crystal; symmetry; system; method; result
orthorhombic Ca1 Co1 Ga4 (0 0 1) surface; Pmma; 6.8 Å film; SG4; DOS near EF (about ±0.2 eV) 0.863 states/eV per atom
cubic Cu4 Rh1 Ti1; F-43m; neutral Ti vacancy defect, 24-atom cell; PBEsol; DOS near EF (about ±0.4 eV) 0.636 states/eV per atom
monoclinic Ag1 In1 Ti1 (1 0 0) surface; C2/m; 21.4 Å film; PBEsol; net magnetization 0.2 μB/atom
tetragonal As1 P5 Sr8; I-4; Ca-for-Sr substitution (site 1 of 2), 6.25% Ca; HSE03; DOS near EF (about ±0.4 eV) 0.773 states/eV per atom